Calculated properties

hydroxylated monoclinic HfO2(001), with 7.6 bridging OH per nm², after replacing 3.8 OH per nm² by Cl, reaction OH(surface) + HCl(g) → Cl(surface) + H2O(g), 1.05 nm² cell by rev-vdW-DF2//r2SCAN+rVV10 (remark: not checked against measurements) => average ΔE of reaction over the coverage range from zero to the present coverage 0.01 eV, coverage-averaged reaction energy, 1.9 nm⁻² → this coverage 0.04 eV